HSE06 run on corundum (Al2O3), zinc incorporated on the aluminum sublattice next to zinc incorporated on the aluminum sublattice, ground-state configuration in each charge state (remark: the supercell may bias an open shell's anisotropy; not checked against measurements) finished: slope of the formation energy with tensile biaxial strain in the (001) plane (charge 0) = -256 meV/%, slope of the formation energy with tensile strain under uniaxial stress along [100] (charge 0, minimum over orientations) = -106 meV/%, slope of the formation energy with tensile strain under uniaxial stress along [100] (charge 0, maximum over orientations) = -73 meV/%
PBEsol on HSE06 geometries run on AlN, manganese incorporated on the aluminum sublattice, charge -1, spin 5/2, about C3v symmetry, nucleus: Al with 4 N at 1.85 to 1.90 Å, 3.09 Å from the atom with the most spin, mean of 3 alike finished: quadrupole coupling eQVzz/h of ²⁷Al = -2.51 MHz, net spin on the atom (in its Voronoi cell) = 0.010 electrons
HSE06 (partly with r²SCAN force constants) + T-matrix run on 4H-SiC, platinum in an interstitial position, polytype 4H, charge state 0 (remark: not checked against measurements; from a small supercell, whose images affect the defect strongly) finished: lowest resonant phonon-scattering frequency (sharp or broad, from the scattering phase shifts) = 2.8 THz
rev-vdW-DF2 run on Co_Mo+V_Te defect complex in free-standing 2H-MoTe2 single layer (remark: such values missed their lab check) finished: transition level above valence band (-1/-2) = 1.29 eV, transition level below conduction band (-1/-2) = -0.18 eV, transition level relative to the vacuum level (-1/-2) = -3.79 eV
HSE06 on r²SCAN+rVV10 geometries run on polar orthorhombic HfO2 (space group 29) with cation-site In at 6.25% and compensating O vacancies on 1.56% of the O sublattice, lattice-matched to the polar phase's (001) plane under +2% biaxial strain, own minimum-energy orientation, cation disorder from a single Hf30In2O63 SQS (remark: not checked against measurements) finished: calculated band gap (counting any defect levels) = 5.08 eV
PBEsol on rescaled r²SCAN geometries run on Al (No. 225), F-O complex (off-center substitutional F at the Al site, interstitial O), supercell of 108 sites, d(F–O) = 2.67 Å, no host neighbors in common, CN(F–Al) = 3, CN(O–Al) = 3 (remark: not checked against measurements; may include binding to the vacancy beside F; the interaction reaches far, so further shells and periodic images may matter) finished: binding energy (positive if they attract) = 0.189 eV
r²SCAN-D4/SMD//B3LYP-D4 run on the aqueous reaction SiF(NH2)2(N(SiH3)2) + H2O2 → SiF(NH2)2(OOH) + SiH3(NHSiH3), undissociated molecules at 1 mol/L in pure water, no explicit solvent (remark: checked against only a few measurements) finished: Gibbs energy of reaction at 25 °C = -23.1 kJ/mol
rev-vdW-DF2 run on B absorbed interstitially just under the (10-11) surface of Ru, most stable subsurface site within 2.15 Å of the surface, 1.5 B per nm² (remark: this method missed its lab check on pure metals; a host atom moved far off its site) finished: absorption energy (B taken from gaseous BH3 minus 3/2 H2, negative if exothermic) = -0.79 eV, energy relative to B on the surface = 1.44 eV